First-principles data

| compound | method | remark | segregation energy from its most stable site in bulk Cu (negative if bound) [eV] |
|---|---|---|---|
| Zn transport along the Σ5 (001) twist grain boundary in fcc Cu | PBEsol | the same calculation in r2SCAN missed its lab check | -0.13 |